DFT results

Q: What does BLYP give for monoclinic CuNi₄ (C2/m)?
A: The magnetic moment is 0.4 μB/atom.